Simulation summary

Hf3NiPt2 (Cmcm, orthorhombic)
functional: r²SCAN
shear modulus of elasticity: 56 GPa
E-modulus: 152 GPa

Ti3Au2ZnGa6 (P4/mmm)
functional: r2SCAN+rVV10
shear modulus of elasticity: 60 GPa
E-modulus: 156 GPa

LuInF6 (P21/m)
functional: r²SCAN
shear modulus of elasticity: 51 GPa
E-modulus: 128 GPa

Li4Sc3Zr7Ir8Cu3Sn6Sb4 (Cm)
functional: r²SCAN
shear modulus of elasticity: 69 GPa
E-modulus: 177 GPa

BaFe3Si3 (P6_3/m, hexagonal)
functional: r²SCAN
shear modulus of elasticity: 18 GPa
E-modulus: 47 GPa

Pd13Be11Ga2 (P4/mmm, tetragonal)
functional: r²SCAN
shear modulus of elasticity: 60 GPa
E-modulus: 162 GPa

CaTi4Mo4Sn3B12 (P-3m1, trigonal)
functional: GGA-PBEsol
shear modulus of elasticity: 98 GPa
E-modulus: 235 GPa

PdAu3Re4N8 (P6_3/mmc, hexagonal)
functional: r²SCAN
shear modulus of elasticity: 121 GPa
E-modulus: 317 GPa

TlGaO2 (R-3m, rhombohedral)
functional: r²SCAN
shear modulus of elasticity: 44 GPa
E-modulus: 119 GPa

ZnAlCrO4 (P4_122, tetragonal)
functional: r²SCAN
shear modulus of elasticity: 95 GPa
E-modulus: 246 GPa

TmCu3I3Br3 (P-31m, trigonal)
functional: r²SCAN
shear modulus of elasticity: 7 GPa
E-modulus: 17 GPa

Ni2Hf3S6 (P31m, trigonal)
functional: r²SCAN
shear modulus of elasticity: 52 GPa
E-modulus: 131 GPa

MgNiO3 (R-3, rhombohedral)
functional: r²SCAN
shear modulus of elasticity: 102 GPa
E-modulus: 258 GPa

CaTi2O5 (Pmmn, orthorhombic)
functional: r²SCAN
shear modulus of elasticity: 47 GPa
E-modulus: 117 GPa

La2PdPb6 (Fm-3m)
functional: r²SCAN
shear modulus of elasticity: 3 GPa
E-modulus: 9 GPa

K2MnRhH6 (Fm-3m, cubic)
functional: r²SCAN
shear modulus of elasticity: 33 GPa
E-modulus: 80 GPa

MoB6O12 (R-3, rhombohedral)
functional: r2SCAN+rVV10
shear modulus of elasticity: 26.6 GPa
E-modulus: 55.7 GPa

Sr2Ru3O8 (C2/m, monoclinic)
functional: r²SCAN
shear modulus of elasticity: 30 GPa
E-modulus: 85 GPa

Cs7SbTe2 (P2/m, monoclinic)
functional: r2SCAN+rVV10
shear modulus of elasticity: 5 GPa
E-modulus: 12 GPa

B3AsP2 (Cmc21)
functional: r2SCAN+rVV10
shear modulus of elasticity: 162 GPa
E-modulus: 365 GPa

NiPt2Te2 (R-3m)
functional: r²SCAN
shear modulus of elasticity: 40 GPa
E-modulus: 110 GPa

Ga2Mo3O12 (R-3)
functional: r2SCAN+U
shear modulus of elasticity: 20 GPa
E-modulus: 48 GPa

LaCoC2 (Amm2, orthorhombic)
functional: r²SCAN
shear modulus of elasticity: 80 GPa
E-modulus: 204 GPa

RbMgAs (P4/nmm)
functional: r²SCAN
shear modulus of elasticity: 18 GPa
E-modulus: 43 GPa

TlGa3(BO3)4 (R-3)
functional: r²SCAN
shear modulus of elasticity: 90 GPa
E-modulus: 234 GPa

Li2YCuP2 (P3m1)
functional: r²SCAN
shear modulus of elasticity: 66 GPa
E-modulus: 157 GPa

Cr3Ta9S16 (P-3m1)
functional: r²SCAN
shear modulus of elasticity: 67 GPa
E-modulus: 165 GPa

CsScTe2 (I4/mcm)
functional: r²SCAN
shear modulus of elasticity: 9 GPa
E-modulus: 22 GPa

Nb3Ni4P4S4 (R3m)
functional: r²SCAN
shear modulus of elasticity: 22 GPa
E-modulus: 57 GPa

Ga2SnBi2 (I4/mmm, tetragonal)
functional: r2SCAN+rVV10
shear modulus of elasticity: 12 GPa
E-modulus: 34 GPa

Ba2ZnNiO5 (Amm2)
functional: r²SCAN
shear modulus of elasticity: 46 GPa
E-modulus: 116 GPa

Gd5IrSb4 (I4/m, tetragonal)
functional: r2SCAN+rVV10
shear modulus of elasticity: 39 GPa
E-modulus: 100 GPa